Computed values

| Compound | Symmetry | System | Functional | Remark | Result |
|---|---|---|---|---|---|
| indium monoantimonide | - | Zr-on-In substitution (Zr_In) | r2SCAN+rVV10 | - | minimum Zr–Sb interatomic distance in charge state +1 2.83 Å; displacement of Zr from the lattice site in charge state +1 0.14 Å |
| low-density amorphous InGaZnO4 (5.53 g/cm³) | - | In atom (bonded to 5 O and 1 H; to 6 O without the defect; 1.99 Å from the defect) at an O vacancy holding one H (charge -1; as H on metal; the missing O was bonded to 3 In and 1 Ga; nearest metals Ga at 2.0 Å, In at 2.2 Å, In at 2.3 Å, In at 2.7 Å and In at 3.0 Å) | r²SCAN | not checked against measurements; a learned potential made the glass; metals trap two of the electrons, and in HSE06 such forms are almost never as stable as charge +1; without the cell's charged background, about 0.2 eV higher per unit of positive charge; with the core hole its sign may differ | In 1s XPS binding energy shift (initial-state approximation) referenced to the mean of all In sites in the defect-free film 0.01 eV; In 1s binding energy shift without final-state effects, relative to the same atom in the absence of the defect 0.09 eV |
| bare W(110) | - | C atom (in C6H6N; bonded to H and 2 C, and to W of the surface; C-C 1.43 to 1.46 Å, C-surface W 2.49 Å) of the adsorbed product of the step aniline → NHPh* + H* (aniline dissociates at a bond to H), coverage 0.88 per nm² | r2SCAN on r2SCAN+rVV10 geometries | the product may have lower forms | Bader effective charge of carbon in the ground state -0.29 e; Bader charge on C in the core-hole state, including the charge of the hole -1.26 e; core-hole-induced increase in the adsorbate's Bader electron count (overestimates CT) 0.84 |
| surface reaction CH3NCH_ads → CH3NC_ads + H_ads on C54-type TiSi2(131) terminated by both Si and Ti atoms (axis convention a < b < c) | - | - | r2SCAN+rVV10//rev-vdW-DF2 | the same calculation in rev-vdW-DF2 missed its lab check | forward activation barrier from the adsorbed reactant 0.85 eV |
| the aqueous cleavage of the Ge-Si bond of Ge(SiH3)(OH)2-SiH3 (a cluster model of SiGe) by water (helped by H3PO4) | - | 3 further explicit waters, etchant at 1 mol/L, direct path with no adduct | ωB97M-V/C-PCM//B3LYP-D4 | this method missed its lab check | ΔG of the reactant complex vs. separated reactants (25 °C) 2.7 kJ/mol; TS1 Gibbs energy at 25 °C referenced to the separated reactants (germanium–oxygen bond formation, germanium–silicon bond cleavage and hydrogen transfer) 193.2 kJ/mol; ΔG(INT) relative to isolated reactants (bond cleaved, new group on central atom, T = 25 °C) 179.2 kJ/mol; ΔG of TS2 vs. separated reactants (H transfer, 25 °C) 186.3 kJ/mol; relative free energy of the product complex (PC) at 25 °C, with the sum of the isolated reactants set to zero 2.3 kJ/mol |
| aluminium nitride | - | P-on-Al substitution (P_Al), charge -1, spin 1/2, about Cs symmetry, nucleus: Al with 4 N at 1.88 to 1.90 Å, 5.03 Å from the atom with the most spin, mean of 2 alike | r2SCAN on HSE06 geometries | this charge is never the stable one | quadrupole coupling constant CQ(²⁷Al) 1.59 MHz; spin density integrated over the atom's Voronoi cell 0.003 electrons |
| Al2O3 on Al0.25Ga0.75N(0001) | - | O atom (bonded to 3 Al at 1.84 to 1.90 Å; 3.0 Å from the defect's centre; 5.3 Å into the amorphous Al2O3 from the interface at the Ga face (0001) of Al0.25Ga0.75N) at an O vacancy (charge 0; 4.8 Å into the amorphous Al2O3 from the interface at the Ga face (0001) of Al0.25Ga0.75N) in a stack | PBEsol ΔSCF on HSE06 geometries | atoms' shifts narrowly missed their lab check; one small model of the interface; the glass has partly ordered; atoms move off their sites | ΔBE(O 1s) vs. the interior mean of defect-free amorphous Al2O3 0.01 eV; initial-state contribution to the O 1s core-level shift relative to the mean line position inside defect-free amorphous Al2O3 0.12 eV; final-state relaxation component of the oxygen 1s photoemission shift from the average line inside the amorphous Al2O3 before the defect is introduced -0.11 eV |
| the reactant complex of the gas-phase ligand exchange Al(CH3)2Cl + AlH3 → AlH(CH3)Cl + AlH2(CH3) | - | singlet | PBE0-D3(BJ)//ωB97X-D3(BJ) | not checked against measurements | 298 K enthalpy referenced to the isolated reactants -139.0 kJ/mol |
| (0001) surface of fluorinated α-Al2O3, 15.3 F atoms/nm² | - | reaction Al(DME)* + 3 F* → Al vacancy + AlF3(DME)(g) (DME = 1,2-dimethoxyethane) at a top Al atom (originally bonded to 3 O and 3 F), cell area 1.37 nm² | r2SCAN+rVV10 | not checked against measurements; a state may be metastable | energy required for desorption of the etch product 2.92 eV |
| hydroxylated m-ZrO2(-111) surface (4.5 bridging OH/nm²) | - | reaction O-H* + MoO2Cl2 → O-MoO2Cl* + HCl, supercell area of 1.33 nm² | r2SCAN+rVV10 | the saddle covers only part of the step | q_Bader of the reacting O atom at the transition state -1.22 e; q_Bader of the reacting H atom at the transition state 0.61 e; q_Bader of the reacting Mo atom at the transition state 2.65 e; q_Bader of the reacting Cl atom at the transition state -0.76 e |
| aqueous half-reaction [CoCl(H2O)5]²⁺ + e⁻ ⇌ [CoCl(H2O)5]⁺ | - | - | ωB97M-V/SMD//B3LYP-D4 with no outer waters and a literature proton hydration energy | this method missed its lab check; the method's mean absolute error on like measurements is 0.49 V | standard potential E° vs. SHE 2.49 V |
| gas-phase dissociation GeMeI3⁺ (rearranged) → GeMeI2 + I⁺ | - | - | ωB97M-V//ωB97X-D3(BJ) | not checked against measurements | D(0 K) 3.87 eV |
| the gas-phase dissociation SiH(NEt2)2 → SiH(NEt2) + NEt2 | - | - | ωB97M-V//ωB97X-D3(BJ) | not checked against measurements | bond dissociation energy (BDE) at 0 K 2.04 eV |
| amorphous In-Ga-Zn-O (In:Ga:Zn = 3:1:2) | - | O atom (neighbours Zn at 1.94 Å (which has 3 O), Zn at 1.97 Å (4 O), Zn at 1.99 Å (4 O), Zn at 2.00 Å (4 O); 3.18 Å from the defect) at an O vacancy (charge 0; the missing O was bonded to 1 In, 1 Ga and 2 Zn; nearest metals Ga at 1.8 Å, Zn at 1.9 Å, Zn at 2.4 Å, In at 2.5 Å and In at 3.4 Å), 1 eV broadening applied, energy calibrant: measured ZnO peak | r2SCAN with a full core hole | not checked against measurements; a learned potential made the glass | O K-edge XAS peak cross-section (1st of 2 peaks) 1.23 Mb; O K-edge XAS intensity at the top of peak 2 of 2 (as a cross section) 0.59 Mb |
| amorphous In-Ga-Zn-O (In:Ga:Zn = 1:1:4) | - | O atom (bonded to 4 Zn; to 1 In and 3 Zn without the defect; 3.00 Å from the defect) at an O vacancy holding one H (charge -1; as H on metal; the missing O was bonded to 1 Ga and 3 Zn; nearest metals Ga at 1.7 Å, Zn at 2.0 Å, Zn at 2.5 Å, Zn at 2.6 Å and Zn at 3.3 Å) | HSE06 on r2SCAN geometries | such values missed their lab check; a learned potential made the glass; it may ionize in a larger cell; metals trap two of the electrons, and in HSE06 such forms are almost never as stable as charge +1; includes a lasting rearrangement of the glass | ¹⁷O QCC (C_Q) 3.38 MHz |
| baddeleyite-type hafnium(IV) oxide | - | vacancy on the O sublattice complexed with a Zr-on-Hf substitution (V_O–Zr_Hf), O site in a shell of 3 Hf, mean radius 2.08 Å, charge states +1 and 0 with net moments of 1 μB and 0 μB respectively, the 0 state being metastable | r2SCAN + one-dimensional multiphonon theory with HSE06 coupling | other routes probably dominate; such values missed their lab check badly, and real capture can be far faster | electron capture cross section by direct multiphonon emission at 300 K for the defect in charge state +1 9e-16 cm² |
| the aqueous cleavage of the B-O bond of B(OH)2-OSi(OH)3 (a cluster model of borosilicate glass) by water (helped by HF) | - | 3 further explicit waters, etchant at 1 mol/L, associative path | LC-ωPBE-D3(BJ)/SMD//B3LYP-D4 | this method missed its lab check | ΔG of the reactant complex vs. separated reactants (25 °C) 21.6 kJ/mol; ΔG‡(TS1) vs. separated reactants (B–O formation, 25 °C) 56.6 kJ/mol; ΔG of the adduct intermediate with respect to the separate reactants at 25 °C 43.2 kJ/mol; Gibbs free energy ΔG at 25 °C of the second transition state, involving cleavage of the B–O bond and 3 hydrogen transfers, referenced to infinitely separated reactants 52.7 kJ/mol; relative free energy of the product complex (PC) at 25 °C, with the sum of the isolated reactants set to zero 26.1 kJ/mol |
| Si dangling bond (backed by two Si and one Ge) with added OH near the interface of HfO2/SiO2 on Si0.75Ge0.25(001) strained to Si | - | 0.5 Å inside Si0.75Ge0.25 from interface 1, the top Si0.75Ge0.25 (001) surface capped by SiO2 | HSE06 | one site in one model; the site was built around H, so may be tight; a lower structure may be missing; not checked against measurements | passivation reaction energy (negative if exothermic) exchanging atoms with O2 molecules and H2 molecules (Fermi level at mid-gap of Si0.75Ge0.25) -4.29 eV; passivation reaction energy (negative if exothermic) from H2O, releasing 1/2 H2 (Fermi level at mid-gap of Si0.75Ge0.25) -1.67 eV |
| the aqueous cleavage of the Si-N bond of Si(NH2)3-NHSiH3 (a cluster model of silicon nitride) by water (helped by F⁻) | - | 3 further explicit waters, etchant at 1 mol/L, associative path | ωB97M-V/C-PCM//B3LYP-D4 | this method missed its lab check; ωB97M-V's Si-N barriers are far below those from measured etch rates | Gibbs energy of activation at 25 °C taken as the largest increase from the reactants or any preceding minimum 95.3 kJ/mol; per-bond log10 TST rate (rate in s⁻¹) for 1 M etchant at T = 25 °C -3.9 |
| bare Cu(111) | - | reaction [C4H9S]* + Hf(NMe2)4 → NMe2* + [C4H9S]Hf(NMe2)3* (Hf(NMe2)4 = tetrakis(dimethylamido)hafnium) at a full inhibitor layer of diethyl sulfide (bound by Et2S → C4H9S* + ½ H2; 2.7 per nm²), 1.48 nm² cell, gas at 10 Pa | transition-state theory on optB88-vdW//r2SCAN+rVV10 | not checked against measurements; with estimated vibrations | log10 of the rate constant from the adsorbed state in s⁻¹ at 250 °C -9.9 |
| Mo(CH3)Br3 + H → MoBr3 + CH4 reaction with all species adsorbed on Mo(110) | - | - | harmonic transition-state theory on RPBE//rev-vdW-DF2 | the path may rise further; only an estimate, as no saddle converged; a reactant or product has no intact minimum | 200 °C forward rate constant per site at unit coverages, log10(k/s⁻¹) 4.1; 300 °C forward rate constant per site at unit coverages, log10(k/s⁻¹) 5.8; 400 °C forward rate constant per site at unit coverages, log10(k/s⁻¹) 7.1 |
| the aqueous half-reaction [MoCl3(OH)2(H2O)]⁻ + H⁺ + e⁻ ⇌ [MoCl3(OH)(H2O)2]⁻ | - | - | ωB97M-V/SMD//B3LYP-D4 with 12 explicit outer waters | the method's mean absolute error on like measurements is 0.19 V | standard potential E° vs. SHE 0.37 V |
| wurtzite-phase Al0.67Sc0.33N (0001) layer between two grounded Ti-terminated TiN (111) contacts | - | single-domain ordered alloy film of 16 cation planes, less abundant cation in zigzag chains, atomically sharp contacts to rock-salt TiN strained to the film, first plane at the interface P points away from | r2SCAN+rVV10 | not checked against measurements; the electrode is strained by up to 5.6% | out-of-plane polar cation–anion displacement in cation layer 13 0.52 Å; out-of-plane polar cation–anion displacement in cation layer 14 0.52 Å; out-of-plane polar cation–anion displacement in cation layer 15 0.51 Å; out-of-plane polar cation–anion displacement in cation layer 16 0.55 Å |
| SrAu2In2 | Pnma | r2SCAN structure, axes b < a < c | PBEsol | - | mean Fermi velocity vF 6.01 ×10⁵ m/s |